crystal  space group  functional  average longitudinal optical (LO) phonon energy [meV]
RuSeS  Pmn2_1  r²SCAN  39
Cu6GeWS8  P6_3mc  r²SCAN  36